* ordered Hf₀.₅Zr₀.₅O₂ (Pc), Ta–H complex (Ta_Hf–Hᵢ), polar orthorhombic phase, alternating Hf/Zr (001) layers, charge state -1, S = 1/2, approximately C1 symmetry: HSE06 net spin on all the H atoms 0.05 electrons, net spin on all the Hf atoms 0.03 electrons, net spin on all the O atoms 0.22 electrons, net spin on all the Ta atoms 0.67 electrons, net spin on all the Zr atoms 0.04 electrons
* Si (elemental silicon), S–H complex (S_Si–Hᵢ), charge state 0, total spin 1/2, approximate point group C3v: PBEsol on HSE06 geometries (remark: the cell is far too small for this state) net spin on all the H atoms 0.00 electrons, net spin on all the S atoms 0.04 electrons, net spin on all the Si atoms 0.96 electrons